First-principles data

crystal & case & theory & remark & result \\
\hline
amorphous ternary oxide containing gallium and zinc in a mole ratio of 1 to 1 & O atom (neighbours Ga at 1.83 Å (which has 3 O), Zn at 1.94 Å (4 O), Zn at 1.98 Å (4 O); 2.82 Å from the defect) at an O vacancy holding one H (charge 0; as H on metal; the missing O was bonded to 2 Ga and 1 Zn; nearest metals Zn at 1.8 Å, Ga at 1.9 Å, Ga at 2.1 Å, Zn at 3.4 Å and Ga at 3.5 Å) & LAK on r2SCAN geometries & a learned potential made the glass; this form is never the stable one in HSE06 & Ns↑ − Ns↓ in the atom's PAW sphere 0.004 electrons; atomic p spin population (PAW sphere) 0.056 electrons \\
S + Ar system (two neutral atoms in free space) & lowest electronic state found, head-on collision, vs. center-of-mass energy & scalar-relativistic CCSD(T) & not checked against measurements; less sure, as one determinant describes the pair poorly & distance of closest approach at 3000 eV 0.2779 angstrom \\